Relaxed structures from a DFT study of the reaction O-H* + VCl4 → O-VCl3* + HCl (first ligand exchange) on α-cristobalite SiO2(101) with 4.9 single silanols per nm²

They can include metastable forms and reference structures, such as a clean host or a free molecule. Learned potentials proposed many of the starting structures, and made any amorphous part.

A slab (Cl4H16O64Si32V, net moment 1 μB), relaxed in r2SCAN+rVV10 with the first 40 atoms held:
117
Lattice="12.8567 0 0 -2.0524 12.6918 0 0 0 25" pbc="T T F"
H 7.08 2.814 6
H 3.353 5.987 6
H -0.375 9.16 6
H 8.755 12.333 6
H 1.73 0.184 6.474
H 10.859 3.357 6.474
H 7.132 6.53 6.474
H 3.405 9.703 6.474
O 5.86 1.102 7.332
O 2.133 4.275 7.332
O 11.262 7.448 7.332
O 7.535 10.621 7.332
Si 6.589 2.542 7.355
Si 2.862 5.715 7.355
Si -0.866 8.888 7.355
Si 8.264 12.061 7.355
Si 2.254 0.295 7.843
O 9.267 0.518 7.774
Si 11.383 3.467 7.843
O 5.539 3.691 7.774
Si 7.656 6.64 7.843
O 1.812 6.864 7.774
Si 3.929 9.813 7.843
O 10.941 10.037 7.774
O 0 2.816 7.898
O 9.129 5.989 7.898
O 5.402 9.162 7.898
O 1.675 12.335 7.898
Si 5.232 0.017 8.345
O 2.383 1.84 8.29
Si 1.505 3.19 8.345
O 11.512 5.013 8.29
Si 10.634 6.363 8.345
O 7.785 8.186 8.29
Si 6.907 9.536 8.345
O 4.058 11.358 8.29
O 7.806 2.577 8.414
O 4.078 5.75 8.414
O 0.351 8.923 8.414
O 9.481 12.096 8.414
Si 9.107 1.719 8.853
O 10.408 2.675 8.864
Si 5.379 4.895 8.856
O 6.682 5.848 8.863
Si 1.649 8.066 8.853
O 2.954 9.02 8.864
Si 10.776 11.236 8.851
O -0.775 12.189 8.865
O 5.233 0.633 9.838
O 1.528 3.82 9.829
O 10.657 7.003 9.824
O 6.955 10.188 9.815
O 10.543 10.652 10.337
O 8.922 1.147 10.355
O 5.197 4.353 10.369
O 1.452 7.505 10.355
O 9.241 5.307 11.239
O 5.498 8.483 11.175
Si 6.279 9.901 11.24
Si 4.576 0.392 11.292
O 0.105 2.135 11.254
Si 0.872 3.562 11.277
Si 10 6.738 11.268
O 1.701 11.69 11.281
O -0.154 4.763 11.618
O 8.963 7.926 11.615
O 5.233 11.09 11.57
O 3.608 1.628 11.656
Si 9.414 1.337 11.888
Si 5.679 4.555 11.905
Si 1.933 7.698 11.89
Si 11.049 10.827 11.864
O -0.343 10.177 12.031
O 10.886 0.731 12.122
O 7.15 3.941 12.137
O 3.416 7.101 12.1
O 9.505 2.894 12.296
O 5.79 6.117 12.318
Si 4.954 7.494 12.347
O 2.044 9.257 12.307
O -1.659 12.387 12.255
O 5.767 0.366 12.392
Si 12.438 1.084 12.382
O 2.032 3.593 12.402
Si 8.701 4.29 12.389
O 11.167 6.77 12.387
O 7.418 9.923 12.382
Si 1.171 10.617 12.382
Si 5.05 12.225 12.702
O 8.368 0.517 12.821
Si 3.367 2.765 12.788
Si -0.377 5.898 12.754
O 0.903 6.884 12.835
Si 8.735 9.057 12.756
O 10.007 10.051 12.83
O 4.633 3.768 12.851
O 8.926 4.99 13.842
O 5.14 8.294 13.765
O 1.306 11.325 13.83
O -0.2 1.747 13.851
H 4.845 10.4 14.009
O 4.852 11.371 14.116
H 0.686 1.663 14.228
O 3.021 2.109 14.23
H 9.822 4.931 14.202
O -0.742 5.204 14.179
H 6.011 8.224 14.182
O 8.373 8.352 14.176
H 8.735 7.476 14.349
H -0.296 4.383 14.412
H 1.767 10.876 14.549
H 3.656 1.506 14.631
Cl 6.255 1.151 15.506
Cl 6.874 11.205 16.207
V 4.828 11.877 16.234
Cl 3.247 10.352 16.312
Cl 4.745 12.384 18.342

A slab (Cl4H16O64Si32V, net moment 1 μB), relaxed in r2SCAN+rVV10 with the first 40 atoms held:
117
Lattice="12.8567 0 0 -2.0524 12.6918 0 0 0 25" pbc="T T F"
H 7.08 2.814 6
H 3.353 5.987 6
H -0.375 9.16 6
H 8.755 12.333 6
H 1.73 0.184 6.474
H 10.859 3.357 6.474
H 7.132 6.53 6.474
H 3.405 9.703 6.474
O 5.86 1.102 7.332
O 2.133 4.275 7.332
O 11.262 7.448 7.332
O 7.535 10.621 7.332
Si 6.589 2.542 7.355
Si 2.862 5.715 7.355
Si -0.866 8.888 7.355
Si 8.264 12.061 7.355
Si 2.254 0.295 7.843
O 9.267 0.518 7.774
Si 11.383 3.467 7.843
O 5.539 3.691 7.774
Si 7.656 6.64 7.843
O 1.812 6.864 7.774
Si 3.929 9.813 7.843
O 10.941 10.037 7.774
O 0 2.816 7.898
O 9.129 5.989 7.898
O 5.402 9.162 7.898
O 1.675 12.335 7.898
Si 5.232 0.017 8.345
O 2.383 1.84 8.29
Si 1.505 3.19 8.345
O 11.512 5.013 8.29
Si 10.634 6.363 8.345
O 7.785 8.186 8.29
Si 6.907 9.536 8.345
O 4.058 11.358 8.29
O 7.806 2.577 8.414
O 4.078 5.75 8.414
O 0.351 8.923 8.414
O 9.481 12.096 8.414
Si 1.651 8.063 8.85
Si 9.105 1.719 8.855
O 10.407 2.674 8.863
Si 5.378 4.893 8.854
O 6.68 5.849 8.862
O 2.95 9.024 8.864
Si 10.782 11.237 8.853
O -0.774 12.195 8.863
O 5.223 0.667 9.823
O 1.517 3.839 9.82
O 10.645 7.009 9.822
O 6.932 10.183 9.819
O 1.464 7.47 10.34
O 10.619 10.645 10.349
O 8.91 1.15 10.356
O 5.193 4.329 10.357
O 5.423 8.562 11.23
Si 6.233 9.964 11.25
Si 4.555 0.482 11.275
O 0.025 2.223 11.251
Si 0.829 3.628 11.26
O 9.178 5.372 11.253
Si 9.964 6.789 11.264
O 1.697 11.764 11.297
O 5.23 11.195 11.546
O 3.563 1.703 11.617
O -0.174 4.854 11.574
O 8.952 8.007 11.583
Si 9.375 1.371 11.895
Si 5.656 4.571 11.892
Si 1.924 7.709 11.875
Si 11.046 10.899 11.893
O 10.845 0.766 12.15
O 7.12 3.956 12.163
O 5.781 6.144 12.238
O 3.392 7.115 12.159
O 2.04 9.294 12.177
O -0.342 10.294 12.212
O -1.686 12.476 12.195
O 9.485 2.939 12.257
O 5.73 0.482 12.386
Si 12.392 1.155 12.376
O 1.984 3.658 12.39
Si 8.67 4.325 12.392
O 11.121 6.822 12.395
Si 4.939 7.513 12.376
O 7.379 9.977 12.391
Si 1.211 10.654 12.365
Si -0.41 5.959 12.739
Si 8.709 9.122 12.738
Si 4.993 12.29 12.717
O 8.319 0.583 12.841
Si 3.316 2.824 12.771
O 4.59 3.818 12.846
O 0.858 6.96 12.83
O 9.97 10.132 12.822
O -0.224 1.801 13.847
O 5.172 8.203 13.832
O 8.911 4.999 13.854
O 1.567 11.271 13.868
H 2.523 11.455 13.987
O 4.577 11.524 14.094
H 0.66 1.699 14.225
O 2.941 2.15 14.194
H 9.813 4.945 14.199
O -0.76 5.232 14.151
H 6.07 8.148 14.188
O 8.362 8.4 14.153
H 4.947 10.652 14.277
H -0.304 4.415 14.374
H 8.789 7.562 14.357
H 3.548 1.58 14.684
Cl -1.045 11.462 15.305
Cl 1.824 8.986 15.684
V 0.932 10.931 15.996
Cl 2.212 12.687 16.32
Cl 0.415 10.632 18.079

A slab (Cl4H16O64Si32V, net moment 1 μB), relaxed in r2SCAN+rVV10 with the first 40 atoms held:
117
Lattice="12.8567 0 0 -2.0524 12.6918 0 0 0 25" pbc="T T F"
H 7.08 2.814 6
H 3.353 5.987 6
H -0.375 9.16 6
H 8.755 12.333 6
H 1.73 0.184 6.474
H 10.859 3.357 6.474
H 7.132 6.53 6.474
H 3.405 9.703 6.474
O 5.86 1.102 7.332
O 2.133 4.275 7.332
O 11.262 7.448 7.332
O 7.535 10.621 7.332
Si 6.589 2.542 7.355
Si 2.862 5.715 7.355
Si -0.866 8.888 7.355
Si 8.264 12.061 7.355
Si 2.254 0.295 7.843
O 9.267 0.518 7.774
Si 11.383 3.467 7.843
O 5.539 3.691 7.774
Si 7.656 6.64 7.843
O 1.812 6.864 7.774
Si 3.929 9.813 7.843
O 10.941 10.037 7.774
O 0 2.816 7.898
O 9.129 5.989 7.898
O 5.402 9.162 7.898
O 1.675 12.335 7.898
Si 5.232 0.017 8.345
O 2.383 1.84 8.29
Si 1.505 3.19 8.345
O 11.512 5.013 8.29
Si 10.634 6.363 8.345
O 7.785 8.186 8.29
Si 6.907 9.536 8.345
O 4.058 11.358 8.29
O 7.806 2.577 8.414
O 4.078 5.75 8.414
O 0.351 8.923 8.414
O 9.481 12.096 8.414
Si 1.645 8.062 8.844
Si 9.106 1.72 8.857
O 10.408 2.674 8.863
Si 5.377 4.894 8.856
O 6.681 5.848 8.864
O 2.951 9.017 8.867
Si 10.784 11.238 8.851
O -0.773 12.197 8.863
O 5.232 0.661 9.826
O 1.534 3.842 9.816
O 10.647 7.009 9.822
O 6.945 10.149 9.835
O 1.399 7.462 10.322
O 10.635 10.652 10.349
O 8.915 1.159 10.362
O 5.183 4.352 10.368
O 0.059 2.191 11.217
O 9.199 5.352 11.244
Si 4.589 0.44 11.283
Si 0.85 3.602 11.251
Si 9.98 6.773 11.268
O 5.455 8.532 11.281
Si 6.285 9.925 11.286
O 1.765 11.702 11.293
O 3.571 1.635 11.646
O -0.17 4.808 11.576
O 8.966 7.981 11.609
O 5.283 11.161 11.575
Si 1.903 7.651 11.843
Si 9.393 1.371 11.899
Si 5.651 4.557 11.908
Si 11.076 10.898 11.889
O 3.371 7.01 12.015
O 10.869 0.769 12.136
O 7.123 3.951 12.141
O 2.055 9.224 12.19
O -0.309 10.284 12.195
O -1.652 12.471 12.211
O 9.49 2.935 12.283
O 5.748 6.116 12.331
O 5.768 0.449 12.387
Si 12.417 1.148 12.361
O 2.005 3.621 12.38
Si 8.671 4.322 12.387
O 11.146 6.789 12.387
Si 4.878 7.477 12.36
O 7.422 9.922 12.429
Si 1.25 10.603 12.358
Si -0.406 5.908 12.744
Si 5.035 12.266 12.731
Si 3.324 2.776 12.777
O 0.874 6.9 12.835
Si 8.775 9.091 12.784
O 10.003 10.145 12.818
O 8.353 0.57 12.851
O 4.605 3.761 12.852
O -0.201 1.829 13.821
O 8.868 5.021 13.844
O 4.981 8.255 13.789
O 1.616 11.218 13.864
H 2.573 11.405 13.971
O -0.751 5.169 14.15
O 4.626 11.505 14.114
H 0.687 1.739 14.195
O 2.932 2.126 14.208
H 9.767 5.026 14.199
O 8.662 8.394 14.232
H -0.396 4.285 14.296
H 8.516 7.444 14.271
H 5.018 10.639 14.28
H 4.616 7.836 14.573
H 3.525 1.537 14.693
Cl -0.987 11.383 15.312
Cl 1.944 8.945 15.681
V 0.994 10.882 15.987
Cl 2.233 12.667 16.307
Cl 0.509 10.557 18.071

A slab (Cl4H16O64Si32V, net moment 1 μB), relaxed in r2SCAN+rVV10 with the first 40 atoms held:
117
Lattice="12.8567 0 0 -2.0524 12.6918 0 0 0 25" pbc="T T F"
H 7.08 2.814 6
H 3.353 5.987 6
H -0.375 9.16 6
H 8.755 12.333 6
H 1.73 0.184 6.474
H 10.859 3.357 6.474
H 7.132 6.53 6.474
H 3.405 9.703 6.474
O 5.86 1.102 7.332
O 2.133 4.275 7.332
O 11.262 7.448 7.332
O 7.535 10.621 7.332
Si 6.589 2.542 7.355
Si 2.862 5.715 7.355
Si -0.866 8.888 7.355
Si 8.264 12.061 7.355
Si 2.254 0.294 7.843
O 9.266 0.518 7.774
Si 11.383 3.467 7.843
O 5.539 3.691 7.774
Si 7.656 6.64 7.843
O 1.812 6.864 7.774
Si 3.929 9.813 7.843
O 10.942 10.037 7.774
O 0 2.816 7.898
O 9.129 5.989 7.898
O 5.402 9.162 7.898
O 1.675 12.335 7.898
Si 5.232 0.017 8.345
O 2.383 1.84 8.29
Si 1.505 3.19 8.345
O 11.512 5.013 8.29
Si 10.634 6.363 8.345
O 7.785 8.186 8.29
Si 6.907 9.536 8.345
O 4.058 11.358 8.29
O 7.806 2.577 8.414
O 4.078 5.75 8.414
O 0.351 8.923 8.414
O 9.48 12.096 8.414
Si 9.107 1.719 8.854
O 10.408 2.675 8.865
Si 5.379 4.895 8.856
O 6.682 5.848 8.863
Si 1.65 8.066 8.854
O 2.954 9.02 8.864
Si 10.776 11.236 8.851
O -0.775 12.189 8.865
O 5.234 0.633 9.838
O 1.528 3.821 9.829
O 10.656 7.004 9.823
O 6.955 10.189 9.814
O 10.542 10.653 10.337
O 8.921 1.146 10.355
O 5.197 4.353 10.369
O 1.453 7.506 10.356
O 9.24 5.309 11.239
O 5.5 8.484 11.176
Si 6.279 9.903 11.24
Si 4.577 0.392 11.292
O 0.106 2.136 11.254
Si 0.873 3.563 11.277
Si 10 6.74 11.268
O 1.702 11.69 11.28
O -0.153 4.764 11.617
O 8.964 7.928 11.616
O 5.234 11.091 11.572
O 3.609 1.628 11.655
Si 9.414 1.338 11.888
Si 5.68 4.554 11.905
Si 1.933 7.699 11.891
Si 11.05 10.827 11.864
O -0.342 10.177 12.029
O 10.886 0.731 12.119
O 7.151 3.941 12.137
O 3.417 7.102 12.103
O 9.506 2.895 12.294
O 5.79 6.116 12.317
Si 4.956 7.495 12.348
O 2.044 9.258 12.308
O -1.658 12.388 12.254
O 5.766 0.366 12.392
Si 12.438 1.085 12.381
O 2.034 3.595 12.402
Si 8.702 4.291 12.388
O 11.168 6.771 12.387
O 7.42 9.926 12.381
Si 1.171 10.618 12.381
Si 5.051 12.227 12.705
O 8.368 0.519 12.822
Si 3.367 2.765 12.787
Si -0.377 5.9 12.754
O 0.904 6.885 12.836
Si 8.736 9.059 12.757
O 10.009 10.052 12.832
O 4.634 3.767 12.851
O 8.928 4.99 13.842
O 5.144 8.292 13.767
O 1.306 11.327 13.829
O -0.2 1.746 13.85
H 4.845 10.403 14.013
O 4.855 11.374 14.119
H 0.686 1.663 14.227
O 3.019 2.106 14.228
H 9.825 4.931 14.201
O -0.742 5.205 14.179
H 6.017 8.224 14.18
O 8.369 8.355 14.175
H -0.293 4.387 14.415
H 8.738 7.484 14.356
H 3.649 1.494 14.622
H 1.763 10.877 14.55
Cl 6.232 1.151 15.503
Cl 6.872 11.241 16.221
V 4.817 11.881 16.236
Cl 3.248 10.342 16.305
Cl 4.711 12.39 18.342

A slab (H16O64Si32), relaxed in r2SCAN+rVV10 with the first 40 atoms held:
112
Lattice="12.8567 0 0 -2.0524 12.6918 0 0 0 25" pbc="T T F"
H 7.08 2.814 6
H 3.353 5.987 6
H -0.375 9.16 6
H 8.755 12.333 6
H 1.73 0.184 6.474
H 10.859 3.357 6.474
H 7.132 6.53 6.474
H 3.405 9.703 6.474
O 5.86 1.102 7.332
O 2.133 4.275 7.332
O 11.262 7.448 7.332
O 7.535 10.621 7.332
Si 6.589 2.542 7.355
Si 2.862 5.715 7.355
Si -0.866 8.888 7.355
Si 8.264 12.061 7.355
Si 2.254 0.294 7.843
O 9.266 0.518 7.774
Si 11.383 3.467 7.843
O 5.539 3.691 7.774
Si 7.656 6.64 7.843
O 1.812 6.864 7.774
Si 3.929 9.813 7.843
O 10.942 10.037 7.774
O 0 2.816 7.898
O 9.129 5.989 7.898
O 5.402 9.162 7.898
O 1.675 12.335 7.898
Si 5.232 0.017 8.345
O 2.383 1.84 8.29
Si 1.505 3.19 8.345
O 11.512 5.013 8.29
Si 10.634 6.363 8.345
O 7.785 8.186 8.29
Si 6.907 9.536 8.345
O 4.058 11.358 8.29
O 7.806 2.577 8.414
O 4.078 5.75 8.414
O 0.351 8.923 8.414
O 9.48 12.096 8.414
Si 10.779 11.239 8.847
Si 9.107 1.718 8.855
O 10.408 2.674 8.863
Si 5.377 4.893 8.854
O 6.68 5.848 8.864
Si 1.648 8.064 8.851
O 2.951 9.02 8.866
O -0.772 12.192 8.865
O 5.248 0.636 9.837
O 1.542 3.843 9.817
O 10.639 7.004 9.825
O 6.942 10.163 9.829
O 1.429 7.492 10.345
O 10.58 10.666 10.342
O 8.93 1.14 10.353
O 5.181 4.328 10.354
O 0.113 2.153 11.211
Si 4.62 0.414 11.301
Si 0.872 3.583 11.254
O 9.214 5.357 11.283
Si 9.995 6.775 11.287
O 5.452 8.548 11.277
Si 6.286 9.937 11.28
O 1.794 11.683 11.336
O 3.601 1.618 11.638
O -0.163 4.771 11.595
O 8.99 7.987 11.638
O 5.292 11.173 11.593
Si 9.431 1.36 11.881
Si 5.678 4.536 11.884
Si 1.938 7.655 11.872
Si 11.081 10.872 11.865
O 3.413 7.036 12.042
O 10.906 0.749 12.111
O 7.142 3.902 12.096
O -0.312 10.213 12.07
O 9.534 2.926 12.244
O -1.615 12.435 12.243
O 5.793 6.099 12.274
O 2.057 9.217 12.293
O 5.793 0.442 12.415
Si 12.453 1.119 12.354
O 2.03 3.607 12.384
Si 8.68 4.291 12.389
O 11.184 6.787 12.383
Si 4.938 7.463 12.371
O 7.434 9.927 12.413
Si 1.221 10.593 12.379
Si -0.381 5.891 12.749
O 8.4 0.572 12.849
Si 3.357 2.768 12.757
O 4.63 3.756 12.841
O 0.909 6.867 12.838
Si 8.784 9.11 12.797
O 10.038 10.131 12.84
Si 5.076 12.277 12.758
O -0.18 1.811 13.814
O 8.811 4.915 13.877
O 5.156 8.049 13.869
O 1.434 11.27 13.86
H 5.065 8.995 14.027
H 0.727 1.791 14.15
O 2.991 2.086 14.192
H 9.698 5.09 14.215
O -0.722 5.169 14.164
O 4.843 11.507 14.177
H -0.434 4.257 14.281
O 8.678 8.465 14.271
H 7.953 7.858 14.444
H 3.528 1.344 14.481
H 3.931 11.514 14.483
H 1.016 10.815 14.596

A slab (Cl3H15O64Si32V, net moment 1 μB), relaxed in r2SCAN+rVV10 with the first 40 atoms held:
115
Lattice="12.8567 0 0 -2.0524 12.6918 0 0 0 25" pbc="T T F"
H 7.08 2.814 6
H 3.353 5.987 6
H -0.375 9.16 6
H 8.755 12.333 6
H 1.73 0.184 6.474
H 10.859 3.357 6.474
H 7.132 6.53 6.474
H 3.405 9.703 6.474
O 5.86 1.102 7.332
O 2.133 4.275 7.332
O 11.262 7.448 7.332
O 7.535 10.621 7.332
Si 6.589 2.542 7.355
Si 2.862 5.715 7.355
Si -0.866 8.888 7.355
Si 8.264 12.061 7.355
Si 2.254 0.295 7.843
O 9.267 0.518 7.774
Si 11.383 3.467 7.843
O 5.539 3.691 7.774
Si 7.656 6.64 7.843
O 1.812 6.864 7.774
Si 3.929 9.813 7.843
O 10.941 10.037 7.774
O 0 2.816 7.898
O 9.129 5.989 7.898
O 5.402 9.162 7.898
O 1.675 12.335 7.898
Si 5.232 0.017 8.345
O 2.383 1.84 8.29
Si 1.505 3.19 8.345
O 11.512 5.013 8.29
Si 10.634 6.363 8.345
O 7.785 8.186 8.29
Si 6.907 9.536 8.345
O 4.058 11.358 8.29
O 7.806 2.577 8.414
O 4.078 5.75 8.414
O 0.351 8.923 8.414
O 9.481 12.096 8.414
Si 1.65 8.063 8.848
Si 9.104 1.717 8.858
O 10.407 2.673 8.864
Si 5.378 4.893 8.855
O 6.681 5.848 8.862
O 2.95 9.023 8.864
Si 10.783 11.237 8.856
O -0.775 12.197 8.862
O 5.211 0.682 9.816
O 1.51 3.837 9.818
O 10.648 7.001 9.825
O 6.943 10.19 9.816
O 1.454 7.463 10.334
O 8.908 1.146 10.361
O 5.193 4.337 10.361
O 10.632 10.659 10.36
O 5.468 8.523 11.197
Si 6.261 9.934 11.247
Si 4.551 0.473 11.269
O 0.044 2.193 11.254
Si 0.829 3.611 11.258
O 9.211 5.339 11.263
Si 9.981 6.765 11.272
O 1.702 11.749 11.258
O -0.186 4.826 11.578
O 8.96 7.974 11.597
O 5.228 11.136 11.568
O 3.56 1.682 11.653
Si 9.378 1.343 11.903
Si 5.666 4.563 11.897
Si 1.934 7.689 11.862
Si 11.072 10.887 11.905
O 10.854 0.748 12.147
O 7.129 3.942 12.149
O 3.411 7.096 12.11
O 2.055 9.269 12.181
O -0.309 10.296 12.217
O 9.478 2.905 12.289
O 5.797 6.131 12.267
O -1.678 12.457 12.256
O 5.751 0.464 12.353
Si 12.399 1.141 12.391
O 1.992 3.66 12.374
Si 8.678 4.303 12.401
O 11.143 6.811 12.397
Si 4.951 7.5 12.352
O 7.408 9.959 12.384
Si 1.253 10.649 12.356
Si -0.396 5.937 12.742
Si 8.733 9.099 12.746
Si 4.987 12.261 12.701
O 8.332 0.524 12.844
Si 3.316 2.829 12.785
O 4.601 3.808 12.849
O 0.884 6.926 12.824
O 10.004 10.097 12.827
O 5.152 8.241 13.791
O 1.7 11.274 13.801
O -0.233 1.814 13.854
O 8.907 4.985 13.86
O 4.557 11.452 14.083
H 0.647 1.722 14.243
O 2.923 2.199 14.221
H 9.803 4.925 14.218
O -0.744 5.217 14.157
H 6.022 8.152 14.203
O 8.379 8.39 14.165
H 4.878 10.542 14.19
H -0.299 4.391 14.373
H 8.791 7.545 14.37
H 3.612 1.865 14.814
V 2.587 11.639 15.255
Cl 5.472 0.962 15.653
Cl 3.454 9.996 16.375
Cl 0.847 11.928 16.547

A slab (Cl3H15O64Si32V, net moment 1 μB), relaxed in r2SCAN+rVV10 with the first 40 atoms held:
115
Lattice="12.8567 0 0 -2.0524 12.6918 0 0 0 25" pbc="T T F"
H 7.08 2.814 6
H 3.353 5.987 6
H -0.375 9.16 6
H 8.755 12.333 6
H 1.73 0.184 6.474
H 10.859 3.357 6.474
H 7.132 6.53 6.474
H 3.405 9.703 6.474
O 5.86 1.102 7.332
O 2.133 4.275 7.332
O 11.262 7.448 7.332
O 7.535 10.621 7.332
Si 6.589 2.542 7.355
Si 2.862 5.715 7.355
Si -0.866 8.888 7.355
Si 8.264 12.061 7.355
Si 2.254 0.295 7.843
O 9.267 0.518 7.774
Si 11.383 3.467 7.843
O 5.539 3.691 7.774
Si 7.656 6.64 7.843
O 1.812 6.864 7.774
Si 3.929 9.813 7.843
O 10.941 10.037 7.774
O 0 2.816 7.898
O 9.129 5.989 7.898
O 5.402 9.162 7.898
O 1.675 12.335 7.898
Si 5.232 0.017 8.345
O 2.383 1.84 8.29
Si 1.505 3.19 8.345
O 11.512 5.013 8.29
Si 10.634 6.363 8.345
O 7.785 8.186 8.29
Si 6.907 9.536 8.345
O 4.058 11.358 8.29
O 7.806 2.577 8.414
O 4.078 5.75 8.414
O 0.351 8.923 8.414
O 9.481 12.096 8.414
Si 1.645 8.062 8.843
Si 9.104 1.718 8.86
O 10.407 2.672 8.864
Si 5.377 4.894 8.857
O 6.681 5.847 8.863
O 2.951 9.017 8.867
Si 10.785 11.238 8.854
O -0.774 12.198 8.861
O 5.223 0.676 9.819
O 1.526 3.838 9.817
O 10.646 7.001 9.825
O 6.959 10.162 9.829
O 1.399 7.457 10.319
O 8.909 1.152 10.366
O 5.181 4.359 10.37
O 10.645 10.662 10.357
O 0.066 2.168 11.223
O 5.507 8.484 11.228
O 1.757 11.694 11.247
Si 4.58 0.433 11.274
Si 0.848 3.585 11.253
O 9.238 5.316 11.261
Si 9.997 6.75 11.278
Si 6.31 9.891 11.275
O -0.175 4.787 11.585
O 8.972 7.947 11.625
O 5.273 11.095 11.59
O 3.57 1.619 11.676
Si 1.917 7.638 11.836
Si 9.391 1.338 11.906
Si 5.658 4.551 11.909
Si -1.76 10.888 11.899
O 3.392 7.007 11.991
O 10.871 0.745 12.129
O 7.131 3.94 12.122
O 2.068 9.209 12.192
O -0.283 10.287 12.198
O 9.476 2.896 12.316
Si 4.9 7.471 12.334
Si 1.284 10.602 12.342
O -1.648 12.456 12.259
O 5.783 0.422 12.355
Si 12.417 1.134 12.373
O 2.01 3.614 12.371
Si 8.676 4.297 12.398
O 5.76 6.106 12.352
O 11.172 6.787 12.387
O 7.446 9.902 12.418
Si -0.389 5.895 12.75
Si 5.025 12.23 12.707
O 8.359 0.504 12.85
Si 3.327 2.78 12.793
O 0.902 6.875 12.831
Si 8.796 9.071 12.79
O 10.031 10.114 12.822
O 4.615 3.754 12.852
O 5.008 8.318 13.723
O -0.221 1.833 13.827
O 1.74 11.227 13.79
O 8.851 4.998 13.856
O 4.604 11.414 14.094
H 0.653 1.731 14.229
O 2.931 2.164 14.235
H 9.744 5.017 14.224
O -0.736 5.169 14.16
O 8.679 8.392 14.246
H 4.947 10.507 14.171
H -0.378 4.289 14.318
H 8.453 7.458 14.3
H 4.592 8.009 14.533
H 3.616 1.803 14.817
V 2.657 11.539 15.229
Cl 5.487 0.879 15.659
Cl 3.498 9.797 16.267
Cl 0.959 11.76 16.589

A slab (Cl3H15O64Si32V, net moment 1 μB), relaxed in r2SCAN+rVV10 with the first 40 atoms held:
115
Lattice="12.8567 0 0 -2.0524 12.6918 0 0 0 25" pbc="T T F"
H 7.08 2.814 6
H 3.353 5.987 6
H -0.375 9.16 6
H 8.755 12.333 6
H 1.73 0.184 6.474
H 10.859 3.357 6.474
H 7.132 6.53 6.474
H 3.405 9.703 6.474
O 5.86 1.102 7.332
O 2.133 4.275 7.332
O 11.262 7.448 7.332
O 7.535 10.621 7.332
Si 6.589 2.542 7.355
Si 2.862 5.715 7.355
Si -0.866 8.888 7.355
Si 8.264 12.061 7.355
Si 2.254 0.295 7.843
O 9.267 0.518 7.774
Si 11.383 3.467 7.843
O 5.539 3.691 7.774
Si 7.656 6.64 7.843
O 1.812 6.864 7.774
Si 3.929 9.813 7.843
O 10.941 10.037 7.774
O 0 2.816 7.898
O 9.129 5.989 7.898
O 5.402 9.162 7.898
O 1.675 12.335 7.898
Si 5.232 0.017 8.345
O 2.383 1.84 8.29
Si 1.505 3.19 8.345
O 11.512 5.013 8.29
Si 10.634 6.363 8.345
O 7.785 8.186 8.29
Si 6.907 9.536 8.345
O 4.058 11.358 8.29
O 7.806 2.577 8.414
O 4.078 5.75 8.414
O 0.351 8.923 8.414
O 9.481 12.096 8.414
Si 9.1 1.718 8.849
O 10.408 2.669 8.865
Si 5.38 4.894 8.851
O 6.681 5.849 8.863
Si 1.651 8.065 8.854
O 2.953 9.021 8.863
Si 10.781 11.239 8.856
O -0.775 12.196 8.863
O 5.259 0.652 9.824
O 1.523 3.811 9.836
O 10.654 7.002 9.826
O 6.933 10.184 9.819
O 8.852 1.141 10.335
O 5.204 4.326 10.354
O 1.464 7.493 10.354
O 10.602 10.68 10.364
O 5.462 8.527 11.222
Si 4.583 0.423 11.264
O 0.02 2.2 11.269
Si 0.847 3.59 11.281
O 9.22 5.335 11.255
Si 9.989 6.761 11.272
Si 6.25 9.942 11.255
O 1.721 11.714 11.257
O 3.58 1.658 11.558
O -0.134 4.825 11.612
O 8.968 7.967 11.604
O 5.232 11.15 11.581
Si 9.356 1.328 11.86
Si 5.685 4.554 11.885
Si 1.937 7.72 11.889
Si 11.054 10.892 11.908
O 10.821 0.675 12.017
O 7.148 3.936 12.15
O 3.408 7.11 12.141
O 9.509 2.89 12.243
O 2.049 9.289 12.247
O -0.329 10.297 12.177
O 5.792 6.119 12.257
O -1.71 12.46 12.299
O 5.738 0.442 12.393
Si 12.332 1.128 12.355
O 2.01 3.578 12.415
Si 8.704 4.283 12.385
O 11.151 6.795 12.398
Si 4.955 7.494 12.371
O 7.406 9.954 12.386
Si 1.222 10.667 12.399
Si 3.371 2.767 12.709
Si 8.729 9.095 12.746
Si 4.998 12.256 12.746
O 8.323 0.558 12.839
O 4.615 3.781 12.827
Si -0.379 5.944 12.761
O 0.887 6.945 12.845
O 9.997 10.094 12.838
O 12.474 1.877 13.793
O 5.187 8.191 13.826
O 8.947 4.94 13.854
O 1.47 11.329 13.864
O 3.202 1.955 14.119
O 4.648 11.512 14.149
H 9.853 4.902 14.188
O -0.731 5.23 14.179
H 6.087 8.135 14.176
O 8.366 8.386 14.166
H 2.383 11.344 14.187
H 4.993 10.623 14.287
H -0.26 4.423 14.414
H 8.805 7.559 14.386
H 12.565 1.319 14.575
V 2.774 1.173 15.598
Cl -0.955 12.49 15.756
Cl 4.453 0.326 16.624
Cl 2.1 2.84 16.794
